According to r²SCAN, Sc3SiSe2 [#12] (spin-orbit: if heavy) has a phonon-limited resistivity at room temperature along the most conductive direction (r2SCAN, with any spin-orbit correction) of 18.78 μΩ cm, a r2SCAN electrical resistivity anisotropy ratio (max/min, including any SOC correction) of 1.12, a phonon-limited resistivity at 77 K from the Ziman formula (r2SCAN, including any spin-orbit correction) of 2.24 μΩ cm, a relative increase in electron-phonon resistivity with temperature at room temperature in r²SCAN (spin-orbit correction included, if any) of 0.385 % per K, a Drude momentum relaxation time of electrons at room temperature in r2SCAN, with any spin-orbit coupling correction included of 16.9 fs and a plasma frequency (r2SCAN, with any SOC correction) of 3.86 eV.
According to r2SCAN, from the optical spectrum, YCo9Si4 [#140] has a free-carrier plasma frequency ω_p of 2.45 eV.
According to r²SCAN, RuB2 (ruthenium diboride) [#191] has a net spin moment of 0.00 μB/atom.
At the DD-r2SCANH with spin-orbit coupling level, Cu2MgSiTe4 [#82] shows an E_g^dir − E_g (DD-r2SCANH) of 0.18 eV.
At the r²SCAN level, Sc7Ni2S2 [Imm2] shows an E_f of -0.96 eV atom⁻¹.
According to r²SCAN, SmPdZn [#189] has an average volume per atom of 20.2 Å³/atom.
According to r²SCAN, NdIr3B2 [#191] has a calculated density of 15.00 g/cc, a formation energy with respect to competing phases of 31 meV per atom and an electronic DOS g(E_F) of 0.36 per eV per atom.
According to r2SCAN, from the Fermi surface, Ti2GaSi3 [#38] has a mean plasma frequency of 3.50 eV.
At the r²SCAN level, Sr2Ni5Zn5 [#65] (spin-orbit: if heavy) shows a phonon-limited resistivity at room temperature along the most conductive direction (r2SCAN, with any spin-orbit correction) of 14.95 μΩ cm, a r2SCAN electrical resistivity anisotropy ratio (max/min, including any SOC correction) of 1.68, a phonon-limited resistivity at 77 K from the Ziman formula (r2SCAN, including any spin-orbit correction) of 3.58 μΩ cm, a relative increase in electron-phonon resistivity with temperature at room temperature in r²SCAN (spin-orbit correction included, if any) of 0.354 % per K, a Drude momentum relaxation time of electrons at room temperature in r2SCAN, with any spin-orbit coupling correction included of 15.8 fs and a plasma frequency (r2SCAN, with any SOC correction) of 3.89 eV.
At the HSE06 level, CdGaSbTe [#160] shows a theoretical direct band gap of 0.69 eV.
At the r²SCAN level, Y3FeGe3 [C2/m] shows a maximum local magnetic moment of 2.59 μB, a volume magnetization μ_0M of 0.00 T, an absolute spin polarisation at the Fermi level of 0.00 % and a ferromagnetic stabilization energy relative to the lowest competing magnetic order of -90 meV per magnetic atom.
According to r2SCAN+rVV10, ordered Mg0.25Zn0.75Te [#215] has a net spin moment of 0.00 μB/atom.
At the optB86b-vdW level, PdBr [R-3m] shows an E_f of -0.20 eV atom⁻¹.
At the r²SCAN level, CsNa6Hg4 [#123] shows a calculated density of 4.33 g/cc, a formation energy with respect to competing phases of 53 meV per atom, a cohesive energy per atom of 0.97 eV atom⁻¹ and an electronic DOS g(E_F) of 0.36 per eV per atom.
According to LDA, the (221) surface of Ti6IrGa [Pm-3] has a workfunction of 3.89 eV.
At the r2SCAN, harmonic level, Y4Al2O [#139] (element: O) shows a r2SCAN rms vibrational amplitude of O per Cartesian direction at 298 K of 0.128 Å.
According to isotropic Eliashberg theory in PBEsol, TiNbB [#63] has a superconducting T_c within the isotropic approximation to Eliashberg theory of 4.3 K.
According to r²SCAN, Cr2TiSe4 [#12] has a maximum local magnetic moment of 3.16 μB, a volume magnetization μ_0M of 0.66 T, an absolute spin polarisation at the Fermi level of 100 % and a ferromagnetic stabilization energy relative to the lowest competing magnetic order of 26 meV per magnetic atom.
According to linear response in r2SCAN, TaNbB3 [#63] has a λ_ep of 0.44.
At the r2SCAN+rVV10 level, Ag2CdZn3Ga2S8 [P-4] shows a net spin moment of 0.00 μB/atom.
At the r²SCAN level, YScV2O8 [#119] shows an E_f of -3.20 eV atom⁻¹.
According to r²SCAN, a (109) slab of Mn4Fe2Ga3 [#139] has a workfunction of 4.50 eV.
According to r2SCAN+rVV10, Mg2CdBi2 [#156] has a calculated density of 6.92 g/cc, a formation energy with respect to competing phases of 18 meV per atom, a cohesive energy per atom of 2.20 eV atom⁻¹ and an electronic DOS g(E_F) of 0.10 per eV per atom.
According to r²SCAN, Sc3Al5O12 [#230] has a κ_L along a at room temperature (BTE, r2SCAN) of 5.16 W m-1 K-1, a κ_ph(300 K) parallel to b from the Peierls–Boltzmann equation at the r²SCAN level of 5.16 W m-1 K-1, a r2SCAN BTE lattice thermal conductivity along c at room temperature of 5.16 W m-1 K-1, a thermal-conductivity-weighted median phonon mean free path at room temperature from r2SCAN BTE calculations of 37.5 nm, an isotropic average of the lattice thermal conductivity tensor at room temperature without isotopic disorder (phonon Boltzmann equation, r2SCAN meta-GGA) of 5.53 W m-1 K-1 and a τ_4ph⁻¹/τ_tot⁻¹ for heat-carrying modes (r2SCAN-BTE, T = 300 K) of 4.3 %.